First-principles data

Formula & System & Method & Remark & As 3d5/2 binding energy shift relative to the substrate peak [eV] \\
\hline
bare GaAs (110) substrate & surface As atom (bonded to 3 Ga, and to Si of the adsorbate; 0.4 Å below the adsorbate-free surface's top heavy atom) beside reacted Si2Cl6 (split into Cl5Si2 (on As) and Cl (on Ga)), adsorbed at an areal density of 0.74/nm² & HSE06 ΔSCF on r2SCAN+rVV10 geometries & its lab check passed, but had no case like this; other products may be lower & 0.53 \\